First-principles data

With PBEsol, we obtain for the (10-11) surface of TiO2 (space group P6222) (3.9 Å film) a surface energy σ of 0.54 J m-2. In experiments on TiO2 (rutile, P42/mnm), the mean surface energy is 2.2 J/m² (anhydrous surface).
Calculations on InAl3As2P2 (space group C2) with r2SCAN yield an enthalpy of mixing ΔH<sub>mix</sub> from the I-42m end members InAl<sub>3</sub>P<sub>4</sub> and InAl<sub>3</sub>As<sub>4</sub> of 3.037 meV atom⁻¹.